Calculated properties

With r2SCAN meta-GGA, we obtain for L10 CuNi (-0.8% isotropic strain within the (001) plane) a calculated band gap of 0.00 eV.
With HSEsol, we obtain for NbO10Ta2V (space group Pm) (uniaxial [001] strain of +1.5%, laterally clamped) a calculated band gap of 2.89 eV.